amorphous phase of ZnSnO₃, reaction Sn-O + NH3 → Sn-NH2 + H-O of one molecule with one Sn-O bond, at one 1.96 Å bond picked for a low transition state, with the attacked Sn bonded to 5 O, and the leaving O to 1 Sn and 2 Zn at angles of 110° and 112° to the bond, at the transition state; r2SCAN+rVV10 (remark: a learned potential made the glass; other bonds change too; the attacked bond doesn't fully break; a higher saddle may lie on the way); distance from the attacked Sn to the leaving O 2.23 Å; distance from the attacked Sn to the molecule's N 2.05 Å; distance from the molecule's N to the transferred H 1.52 Å; distance from the leaving O to the transferred H 1.04 Å
amorphous phase of SnO₂, reaction Sn-O + NH3 → Sn-NH2 + H-O of one molecule with one Sn-O bond, at one 2.06 Å bond picked as typical, with the attacked Sn bonded to 5 O, and the leaving O to 3 Sn at angles of 119° and 131° to the bond, in the product; r2SCAN+rVV10 (remark: a learned potential made the glass; other bonds change too); distance from the attacked Sn to the leaving O 3.01 Å; distance from the attacked Sn to the molecule's N 2.27 Å; distance from the molecule's N to the transferred H 2.23 Å; distance from the leaving O to the transferred H 1.03 Å